formula & space group & system & theory & remark & result \\
\hline
BiCdS$_{2}$Br & C2/m, #12 & substitutional Sn on the Bi site & r2SCAN with HSE06 band edges & further charges may be stable & (1+/1-) charge transition level above the VBM 1.13 eV; (1+/1-) charge transition level below the CBM 1.45 eV \\
CaIn2O4 & Fd-3m & Ni on In's site & r2SCAN with HSE06 band edges & - & (1+/0) charge transition level above the VBM 1.84 eV; (1+/0) charge transition level below the CBM 1.72 eV; (0/1-) charge transition level above the VBM 2.32 eV; (0/1-) charge transition level below the CBM 1.24 eV \\
Mg3HgSe4 & Pmn21 & interstitial H & DD-RSH-CAM & - & (1+/1-) charge transition level above the VBM 2.60 eV; (1+/1-) charge transition level below the CBM 0.69 eV \\
bixbyite In$_{2}$O$_{3}$ & - & complex of substitutional Si on the In site and substitutional Mg on the In site & r2SCAN meta-GGA & - & (1+/0) charge transition level above the VBM 0.27 eV \\
GaN & - & complex of a Ga vacancy and substitutional C on the Ga site & r2SCAN meta-GGA & - & (2+/1+) charge transition level above the VBM -0.12 eV; (1+/0) charge transition level above the VBM 0.39 eV; (0/1-) charge transition level above the VBM 1.06 eV; (1-/2-) charge transition level above the VBM 1.50 eV \\
CsAs$_{2}$Se$_{3}$ & Pnma, #62 & substitutional Br on the Se site, 4c (0.09, 0.25, 0.59) & DD-RSH-CAM & - & (1+/0) charge transition level above the VBM 1.47 eV; (1+/0) charge transition level below the CBM 0.88 eV; (0/1-) charge transition level above the VBM 1.54 eV; (0/1-) charge transition level below the CBM 0.81 eV \\
MgHgSe$_{2}$ & P-4m2, #115 & Mg vacancy & r2SCAN+rVV10 with HSE06 band edges & further charges may be stable & (2+/0) charge transition level above the VBM 0.46 eV; (2+/0) charge transition level below the CBM 1.05 eV; (0/1-) charge transition level above the VBM 0.71 eV; (0/1-) charge transition level below the CBM 0.80 eV; (1-/2-) charge transition level above the VBM 0.81 eV; (1-/2-) charge transition level below the CBM 0.70 eV \\
cubic Sc2O3 & Ia-3 & interstitial H & r2SCAN with HSE06 band edges & - & (1+/1-) charge transition level above the VBM 3.63 eV; (1+/1-) charge transition level below the CBM 2.07 eV \\